Computed values

CuS2O7 (space group P-1, triclinic) was studied in r2SCAN meta-GGA, where its formation energy equals -1.21 eV/atom.

Within r2SCAN meta-GGA, Ca3Ag2Al4 (space group C2/m, monoclinic) is found to have an electrons per atom (filled shells, Ag 4d) of 9.8, a band centre from the Fermi level (filled shells, Ag 4d) of -5.09 eV, an electrons per atom (filled shells, Al 3p) of 2.8 and a band centre from the Fermi level (filled shells, Al 3p) of -1.98 eV.

Within r2SCAN meta-GGA, Fe13Si3 (space group Pm-3m, cubic) is found to have an interband ε2 (0.5 eV) of 80, an interband ε2 (0.75 eV) of 36, an interband ε2 (1 eV) of 28, an interband ε2 (1.25 eV) of 22, an interband ε2 (1.5 eV) of 21 and an interband ε2 (2 eV) of 24.

NbNi2Pd (space group Pmmn) was studied in r2SCAN meta-GGA, where its reflectance (450 nm) equals 60 %, its reflectance (550 nm) equals 59 %, its reflectance (633 nm) equals 59 % and its reflectance (650 nm) equals 59 %.

PdAu5In2 (space group Pbam, orthorhombic) was studied in r2SCAN meta-GGA, where its interband ε2 (3 eV) equals 9.6 and its interband ε2 (5 eV) equals 5.5.

Within r2SCAN meta-GGA, Mn5Fe5Si6 (space group Amm2) is found to have a mean Bader charge (Mn) of 0.49 e, a mean Bader charge (Fe) of -0.04 e and a mean Bader charge (Si) of -0.37 e.

Mg5RhCu4 (space group P4/mmm) was studied in r2SCAN meta-GGA, where its unscreened plasma energy of free electrons equals 6.51 eV, its least unscreened plasma energy over polarisations equals 5.53 eV, its lowest plasmon equals 14.13 eV, its plasmonic quality −ε1/ε2 at 633 nm equals 1.3, its sunlight absorbed by an opaque piece equals 21 % and its daylight through a 10 nm film equals 27 %.

C9H10 (space group P21/c) was studied in r2SCAN+rVV10 shifted to the HSE06 gap, where its refractive index at long wavelengths equals 1.80, its electronic permittivity equals 3.25, its refractive index at 589 nm equals 1.86, its birefringence at long wavelengths equals 0.348, its birefringence at 589 nm equals 0.419 and its Abbe number equals 17.

CaBiO(CO3)F (space group Pcca) was studied in r2SCAN meta-GGA, where its electrons per atom (filled shells, O 2p) equals 4.9, its band centre from the valence band top (filled shells, O 2p) equals -3.06 eV, its electrons per atom (filled shells, F 2p) equals 5.8 and its band centre from the valence band top (filled shells, F 2p) equals -3.23 eV.

HgFeO3 (space group P21/m) was studied in r2SCAN+U+rVV10, where its nearest neighbours (Fe–O) equals 1.83 Å and its nearest neighbours (Hg–O) equals 2.20 Å.

Within r2SCAN shifted to the HSE06 gap, NaPtPuO6 (space group P-31c, trigonal) is found to have a refractive index at long wavelengths of 2.46, an electronic permittivity of 6.07, a refractive index at 589 nm of 2.91, a birefringence at long wavelengths of 0.487, a birefringence at 589 nm of 0.752 and an onset of direct absorption at 1 per μm of 2.17 eV.

Within r2SCAN meta-GGA, NdNiC2 (space group Amm2) is found to have a width of hyperbolic range of 0.40 eV and a mean interband ε2 from 800 to 2500 nm of 6.4.

CsCuIF (space group P3m1, trigonal) was studied in r2SCAN+rVV10, where its computed least direct gap equals 1.83 eV and its computed band gap with spin-orbit coupling equals 1.76 eV.

NaCdInBr4 (space group P21/m, monoclinic) was studied in r2SCAN+rVV10, where its energy above hull equals 80 meV/atom, its cohesive energy equals 2.67 eV/atom and its density equals 4.30 g/cm³.

Within r2SCAN meta-GGA, BaYF5 (space group P21/m, monoclinic) is found to have an electron mass (along b) of 0.67 m_e, an electron mass (at 2° from c) of 0.69 m_e and an electron mass (at 2° from the normal to the bc plane) of 0.71 m_e.

K2NaFeO3 (space group Cmme, orthorhombic) was studied in r2SCAN+U, where its mean Bader basin volume (K) equals 19.9 Å³, its mean Bader basin volume (Na) equals 8.9 Å³, its mean Bader basin volume (Fe) equals 9.8 Å³ and its mean Bader basin volume (O) equals 18.5 Å³.

Within r2SCAN+U, Rb2CeCuF8 (space group P-1, triclinic) is found to have a quadrupole coupling size (Cu) of 79.4 MHz and a highest NQR line (Cu) of 39.8 MHz.

Within r2SCAN shifted to the HSE06 gap, AgVF6 (space group P42/mcm) is found to have a refractive index at long wavelengths of 1.98, an electronic permittivity of 3.91, a refractive index at 589 nm of 2.21, a birefringence at long wavelengths of 0.024, a birefringence at 589 nm of 0.055 and an onset of direct absorption at 1 per μm of 2.57 eV.

Sr2Gd2Ge2O (space group I4/mmm, tetragonal) was studied in r2SCAN meta-GGA, where its sunlight absorbed by an opaque piece equals 60 %, its daylight through a 10 nm film equals 36 %, its width of hyperbolic range equals 0.00 eV and its mean interband ε2 from 800 to 2500 nm equals 8.5.

Within r2SCAN meta-GGA, HfZr2Mn9 (space group P3m1) is found to have a states at the Fermi level per eV per atom of its element (Hf 5d) of 0.73, a states at the Fermi level per eV per atom of its element (Zr 4d) of 0.97 and a states at the Fermi level per eV per atom of its element (Mn 3d) of 0.49.

Within r2SCAN+rVV10, La4SnSbO (space group Cmcm, orthorhombic) is found to have a net spin moment (with spin-orbit coupling) of 1.87 μB per formula unit.

Within r2SCAN+rVV10 shifted to the HSE06 gap, C5H12ClN (space group P21/c, monoclinic) is found to have a refractive index at 589 nm (at 8° from a) of 1.62, a refractive index at 589 nm (nearly perpendicular to the ab plane) of 1.65 and a refractive index at 589 nm (along b) of 1.74.

double perovskite Sr2CuOsO6 was studied in r2SCAN+U, where its computed band gap equals 0.00 eV.

Within r2SCAN meta-GGA, Mg6Ag2Zn (space group Immm) is found to have a volume of 20.2 Å³/atom.